Within r2SCAN+rVV10, a 4-atom Mg cluster on bare β-Si3N4(0001) (lowest heaped or upright form) (remark: an atom lies within the surface; the surface is metastable, as it has a lower form) is found to have a shortest Mg-Mg distance within the cluster of 3.08 Å, a shortest distance to a surface N atom of 2.04 Å, a net Hirshfeld spin moment on the cluster of 0.0 μB and an adhesion energy against the free cluster frozen in this shape (positive if bound) of 9.97 eV.